First-principles data

Task: estimate the r²SCAN+rVV10 result for the band of the bend of OH bonded to Si (mixed with the Si-O stretch of OH bonded to Si; motion of the slab's own bonds; 4 modes per cell) at the reacting site before the step O-H* + HfCp2Cl2 → O-Hf(C5H5)2Cl* + HCl on hydroxylated α-cristobalite SiO2(101) (single silanols, 4.9 OH/nm²) (1.6 nm² cell) (remark: not checked against measurements).
Answer: IR intensity per cell with the field normal to the surface 6.4 km/mol